{"compound": "Al2 Ga6 S3 Se5", "space_group": "No. 156", "system": "(0001) plane strained biaxially by +3%", "method": "HSE06+D3", "theoretical band gap [eV]": 1.7}
{"compound": "Cd2Zn3S4Te", "space_group": "R3m", "method": "M08-SO", "theoretical band gap [eV]": 2.1}
{"compound": "Al2 B2 Ga1 Sb5", "space_group": "No. 160", "system": "R3m-ordered, unlike-pair fraction 20%", "method": "DFT (PBEsol)", "theoretical band gap [eV]": 0.0}
{"compound": "Mg2 Pb2 S3 Se1", "space_group": "No. 160", "method": "GW (G0W0@r²SCAN)", "theoretical band gap [eV]": 1.4}
{"compound": "AuAlSe2", "space_group": "R-3m", "method": "WC", "theoretical band gap [eV]": 0.9}
{"compound": "Mo5 Nb2", "space_group": "No. 12", "system": "+3% equibiaxial strain in (001), other strain components zero", "method": "HISS", "theoretical band gap [eV]": 0.0}
{"compound": "Al1 O6 Ru1 Sr2", "space_group": "No. 225", "system": "(001) plane strained biaxially by +1%", "method": "HSE06 hybrid DFT", "remark": "not the ground state", "theoretical band gap [eV]": 1.8}
{"compound": "Bi2O2Se", "space_group": "I4/mmm", "system": "+0.75% uniaxial strain along [100]", "method": "PBEsol+D3(BJ)", "theoretical band gap [eV]": 0.3}
{"compound": "copper aluminate spinel", "system": "at p = 9 GPa", "method": "OFR2", "theoretical band gap [eV]": 0.0}
{"compound": "Al4 Ba1 S8 Sr1", "space_group": "No. 21", "system": "(100) plane strained biaxially by +2%", "method": "PBEsol+D3(BJ)", "theoretical band gap [eV]": 3.7}
{"compound": "Al5 Co1 Ni4", "space_group": "No. 156", "method": "MN15-L", "theoretical band gap [eV]": 0.0}
{"compound": "C6 Cl4 Fe2 S6", "space_group": "No. 12", "system": "at p = 2 GPa", "method": "DSH", "theoretical band gap [eV]": 4.0}
{"compound": "MgZnC", "space_group": "P-43m", "method": "DFT (PBEsol)", "theoretical band gap [eV]": 1.0}
{"compound": "Zr6CBi", "space_group": "R-3", "method": "HISS", "theoretical band gap [eV]": 0.0}
{"compound": "MoPd8", "space_group": "I4/mmm", "system": "-0.75% biaxial strain in the (001) plane", "method": "HSE06 hybrid DFT", "theoretical band gap [eV]": 0.0}
{"compound": "C1 Co4 P1", "space_group": "No. 70", "method": "HSE06 hybrid DFT", "theoretical band gap [eV]": 0.0}
{"compound": "Hf2 In1 N1", "space_group": "No. 194", "method": "mBEEF", "theoretical band gap [eV]": 0.0}
{"compound": "Cl4 Mn1 Sr1", "space_group": "No. 10", "system": "magnetic configuration: parallel", "method": "r²SCAN+rVV10", "theoretical band gap [eV]": 3.3}
{"compound": "In1 Mo4 Ti1", "space_group": "No. 216", "system": "keeping the TiFe4In lattice", "method": "HSE06 hybrid DFT", "theoretical band gap [eV]": 0.0}
{"compound": "Pb2Mg2SeTe3", "space_group": "P-4m2", "method": "r2SCAN meta-GGA", "theoretical band gap [eV]": 0.8}
{"compound": "In5 Ru6 Sn1", "space_group": "No. 65", "system": "(001) plane strained biaxially by +2%", "method": "v2-sregTM", "theoretical band gap [eV]": 0.0}
{"compound": "Cd2 S2 Te3 Zn3", "space_group": "No. 8", "method": "r2SCAN meta-GGA", "theoretical band gap [eV]": 1.0}
{"compound": "MnFe2Si", "space_group": "Fm-3m", "system": "+1% biaxial strain in the (001) plane", "method": "DFT (PBEsol)", "theoretical band gap [eV]": 0.0}
{"compound": "H6 Mg1 Pb1 Sr1", "space_group": "No. 156", "system": "+3.6% shear, axes [0001] and [1-100]", "method": "TM", "theoretical band gap [eV]": 1.6}